DFT results

When ordered Sc3Zr0.5Ti0.5O (space group Cm) is calculated with hybrid DFT (HSE06), the formation enthalpy is -1.18 eV per atom.
When ZnCdHg3S2Te3 (space group Pm) (-0.5% biaxial strain in the (001) plane) is calculated with MACE-MPA-0 (machine-learned potential), the strain energy is 0.366 meV per atom and the half-trace of the in-plane stress tensor (compression negative) is -0.377 GPa.
When PtSSe (space group P63mc) is calculated with r2SCAN+rVV10, the elastic tensor component C13 is 22.87 GPa, the elastic tensor component C33 is 34.28 GPa, the elastic tensor component C44 is 15.12 GPa and the Poisson's ratio νH in the Hill approximation is 0.257.
We ran DFT (r2SCAN) on AgCu2AsSeS3 (space group Cm) and found that its formation enthalpy is -0.23 eV per atom.
We ran PET-OMat-S (machine-learned potential) on Pd6MnZr (space group P4/mmm) and found that its GH is 65.10 GPa, its E_Hill is 169.9 GPa, its elastic tensor component C11 is 201.5 GPa, its elastic tensor component C12 is 119.6 GPa, its elastic tensor component C13 is 117.9 GPa and its elastic tensor component C33 is 194.8 GPa.
When MoNbTe4 (space group Amm2) (+1.6% strain applied along the [100] axis) is calculated with r2SCAN+rVV10, the atomic volume is 26.6 Å^3/atom.
When GaPtSc2 (space group P4/mmm) is calculated with MACE-MPA-0 (machine-learned potential), the compression modulus is 93 GPa.
When InFeRuV (space group F-43m) (lattice parameters set to TaRuFeIn values) is calculated with PET-OMat-S (machine-learned potential), the compression modulus is 133 GPa.
When TaZrHfS6 (space group P3m1) is calculated with TASK, the density of electronic states g(E) within roughly 0.2 eV on either side of the Fermi level is 0.258 states/eV per atom.
We ran hybrid DFT (HSE06) on Ni4W3NbGe4 (space group Pm) (under biaxial strain of +1.5% in the (001) plane) and found that its calculated bandgap is 0.00 eV.
We ran DFT (r2SCAN) on In4Ag3Ni5 (space group P3m1) (+1.5% strain applied along the [11-20] axis) and found that its a is 4.369 Å, its unit cell dimension c is 11.08 Å, its mass per unit volume is 9.630 g/cm³, its mean nearest-neighbour distance is 2.636 Å, its minimum first-shell distance around Ag is 2.620 Å and its maximum first-shell Ag–neighbour separation r_max is 3.309 Å.
When Pb2Sn3HgTe6 (space group C2/m) is calculated with PET-OMAD-S (machine-learned potential), the formation enthalpy is -0.27 eV per atom.